DFT results

| formula | case | method | remark | binding energy of the Mo 3d5/2 photoemission line (zero at the Fermi level, calibrated using one measured line) [eV] | XPS chemical shift of Mo 3d5/2 from the substrate component [eV] | Mo 3d5/2 initial-state shift vs. the substrate line [eV] | Mo 3d5/2 XPS shift due to final-state effects, measured from the substrate's own peak [eV] |
|---|---|---|---|---|---|---|---|
| pristine molybdenum (110) substrate | surface Mo atom (bonded to H and 10 Mo, and to Al of the adsorbate; level with the adsorbate-free surface's top heavy atom; one of 3 alike) beside intact adsorbed AlH3(NMe3), adsorbed at an areal density of 0.89/nm² | r²SCAN ΔSCF on r²SCAN+rVV10 geometries | its lab check passed, but had no case like this; at best metastable, as a reacted form is lower | 227.63 | -0.27 | -0.21 | -0.06 |